1. Cl replacing Al at the coincidence-site interface joining the (111) face of Al<sub>3</sub>Sc to the N-terminated (000-1) face of wurtzite AlN, preferred site, area per solute 1.16 nm², surface cell ratio 4:13, relative rotation 13.9°, residual AlN strain 3.2% / 3.2%: r²SCAN (remark: an idealized interface, with no sites tried inside the AlN) shortest Cl-Al distance from the solute 2.40 Å, shortest Cl-Sc distance from the solute 2.53 Å, shortest Cl-N distance from the solute 2.87 Å, Bader charge of the Cl solute -0.94 e, Voronoi volume of the Cl solute 21.1 Å³